r2SCAN+rVV10 predicts that a surface Si atom (bonded to 2 Ni and Si, and to 2 O of the adsorbate; 0.3 Å above the adsorbate-free surface's top heavy atom) beside reacted O3 (split into O (on Si) and 2 × O (on Ni and Si)) on bare NiSi(010), in the setting Pnma, whose b is the shortest axis (coverage 0.89 per nm²) (remark: the thin slab distorts; the surface is metastable, as it has a lower form; other products may be lower) has a minimum Si–Ni bond length of 2.40 angstrom, a longest Si–Ni bond length of 2.42 angstrom, a bonded Si–Si distance of 2.50 angstrom, a shortest Si–O bond length to the adsorbate of 1.63 angstrom and a length of the longest silicon–oxygen bond to the adsorbed species of 1.71 angstrom.